Calculations on the elementary step MoO2I2* + * → MoO2I* + I* on Mo(110) with harmonic transition-state theory on RPBE//rev-vdW-DF2 (remark: it probably has a faster way to split) yield a log10 of the forward rate constant in s⁻¹ (200 °C) of 9.2, a log10 of the forward rate constant in s⁻¹ (300 °C) of 9.8, a log10 of the forward rate constant in s⁻¹ (400 °C) of 10.3 and a log10 of the reaction probability per collision from the gas (300 °C) of 0.0. Calculations on SiHF3* → SiF3* + H* on the Si/Ti-terminated C54-TiSi2(131) surface (lattice parameters a < b < c) with harmonic transition-state theory on optB88-vdW//rev-vdW-DF2 (remark: the same calculation in rev-vdW-DF2 missed its lab check on barriers; no saddle, as the path falls straight to the products) yield a log10 of the forward rate constant in s⁻¹ (200 °C) of 11.2, a log10 of the forward rate constant in s⁻¹ (300 °C) of 11.4, a log10 of the forward rate constant in s⁻¹ (400 °C) of 11.5, a log10 of the backward rate constant in s⁻¹ (300 °C, per site at unit coverages) of 10.5 and a log10 of the reaction probability per collision from the gas (300 °C) of 0.0. Calculations on the surface reaction cyclo[CCH(O)CHCHCHCH](a) → CHCHCHCHCCHO(a) on the Ir(211) facet with harmonic transition-state theory on optB88-vdW//rev-vdW-DF2 (remark: the same calculation in rev-vdW-DF2 missed its lab check on barriers) yield a log10 of the forward rate constant in s⁻¹ (200 °C) of 8.8, a log10 of the forward rate constant in s⁻¹ (300 °C) of 9.7, a log10 of the forward rate constant in s⁻¹ (400 °C) of 10.4 and a log10 of the backward rate constant in s⁻¹ (300 °C) of -0.3. Calculations on the reaction Ru(acac)* + O* → Ru(CH3C(O)CHC(CH2)O)* + OH* on Ru(10-15) (acac: acetylacetonate) with harmonic transition-state theory on r²SCAN+rVV10//rev-vdW-DF2 (remark: the same calculation in rev-vdW-DF2 missed its lab check on barriers) yield a log10 of the forward rate constant in s⁻¹ (200 °C, per site at unit coverages) of -1.4, a log10 of the forward rate constant in s⁻¹ (300 °C, per site at unit coverages) of 1.0, a log10 of the forward rate constant in s⁻¹ (400 °C, per site at unit coverages) of 2.7 and a log10 of the backward rate constant in s⁻¹ (300 °C, per site at unit coverages) of -1.7. Calculations on the reaction RhCp(CO)2* → RhCp(CO)* + CO* on Rh(111) precovered with 12.7 H per nm² (supercell area of 1.57 nm²) with harmonic transition-state theory on optB88-vdW//rev-vdW-DF2 (remark: the same calculation in rev-vdW-DF2 missed its lab check on clean surfaces' barriers; may be too fast, as any rise to the separated fragments isn't counted) yield a log10 of the forward rate constant in s⁻¹ (200 °C) of 11.7, a log10 of the forward rate constant in s⁻¹ (300 °C) of 11.9, a log10 of the forward rate constant in s⁻¹ (400 °C) of 12.1 and a log10 of the reaction probability per collision from the gas (300 °C, if the layer doesn't block it) of 0.0. Calculations on dissociation of adsorbed AlCl2I into adsorbed AlClI and an adsorbed Cl atom on Al-terminated γ-TiAl(110) with harmonic transition-state theory on RPBE//rev-vdW-DF2 yield a log10 of the forward rate constant in s⁻¹ (200 °C) of 10.9, a log10 of the forward rate constant in s⁻¹ (300 °C) of 11.2, a log10 of the forward rate constant in s⁻¹ (400 °C) of 11.5, a log10 of the backward rate constant in s⁻¹ (300 °C, per site at unit coverages) of 11.3 and a log10 of the reaction probability per collision from the gas (300 °C) of 0.0. Calculations on the reaction HCl* → Cl* + H* on Si-terminated tetragonal MoSi2(112) precovered with 8.1 Cl per nm² (supercell area of 1.24 nm²) with harmonic transition-state theory on r²SCAN+rVV10//rev-vdW-DF2 (remark: the same calculation in rev-vdW-DF2 missed its lab check on clean surfaces' barriers; the surface itself rearranges; the layer rearranges into a lower form than its reference; the layer has a lower arrangement that the search missed; counts from the reactant's rearranged layer; the top may be too high, as its layer is in a higher form than the reactant's; may include a further rebuilding of the surface) yield a log10 of the forward rate constant in s⁻¹ (200 °C) of 4.4, a log10 of the forward rate constant in s⁻¹ (300 °C) of 5.6 and a log10 of the forward rate constant in s⁻¹ (400 °C) of 6.4. Calculations on the decomposition of chemisorbed or physisorbed Al(C2H5)F2 to surface-bound Al(C2H5)F and F on Al/Ni-terminated NiAl(110) with harmonic transition-state theory on r²SCAN+rVV10//rev-vdW-DF2 (remark: the same calculation in rev-vdW-DF2 missed its lab check on barriers) yield a log10 of the forward rate constant in s⁻¹ (200 °C) of 4.5, a log10 of the forward rate constant in s⁻¹ (300 °C) of 6.0, a log10 of the forward rate constant in s⁻¹ (400 °C) of 7.1, a log10 of the backward rate constant in s⁻¹ (300 °C, per site at unit coverages) of 12.0 and a log10 of the reaction probability per collision from the gas (300 °C) of 0.0. With harmonic transition-state theory on RPBE//rev-vdW-DF2, we obtain for the surface reaction NH(ads) → H(ads) + N(ads) on Al-terminated Al3Ti(110) a log10 of the forward rate constant in s⁻¹ (200 °C) of 0.1, a log10 of the forward rate constant in s⁻¹ (300 °C) of 2.4, a log10 of the forward rate constant in s⁻¹ (400 °C) of 4.0 and a log10 of the backward rate constant in s⁻¹ (300 °C, per site at unit coverages) of 6.5. With harmonic transition-state theory on RPBE//rev-vdW-DF2, we obtain for the surface step CH3CN* + O* → CH2CN* + OH* on the (0001) face of cobalt a log10 of the forward rate constant in s⁻¹ (200 °C, per site at unit coverages) of -0.7, a log10 of the forward rate constant in s⁻¹ (300 °C, per site at unit coverages) of 1.7, a log10 of the forward rate constant in s⁻¹ (400 °C, per site at unit coverages) of 3.3 and a log10 of the backward rate constant in s⁻¹ (300 °C, per site at unit coverages) of 7.9. With harmonic transition-state theory on rev-vdW-DF2, we obtain for the reaction Mo((CH3)3CN)2(N(CH3)2)2* → Mo((CH3)3CN)2(N(CH3)2)* + N(CH3)2* on Mo/N-terminated β-Mo2N(001) (remark: this method missed its lab check on barriers; the program warned about an electronic state) a log10 of the forward rate constant in s⁻¹ (200 °C) of 5.7, a log10 of the forward rate constant in s⁻¹ (300 °C) of 7.1, a log10 of the forward rate constant in s⁻¹ (400 °C) of 8.1, a log10 of the backward rate constant in s⁻¹ (300 °C, per site at unit coverages) of 4.7 and a log10 of the reaction probability per collision from the gas (300 °C) of 0.0.